DFT results

Crystal  System  Method  Remark  Monolayer formation energy per molecule from the uncoated substrate and the vapor (negative values favorable) [eV]
bare Pt(111)  ordered monolayer of the thiol C10H5F17S (R-SH → RS* + ½ H2, R = 1H,1H,2H,2H-perfluorodecyl), 2.5 molecules per nm², 1 per cell  optB88-vdW on rev-vdW-DF2 geometries  not checked against measurements  -2.73
bare tetragonal SrTiO3(001), SrO-ended  ordered monolayer of the sulfonic acid C18H38O3S (R-SO3H → RSO3* + H*, R = octadecyl, H* on a surface anion), 3.3 molecules/nm², 1 per cell  BEEF-vdW on rev-vdW-DF2 geometries  not checked against measurements  -3.92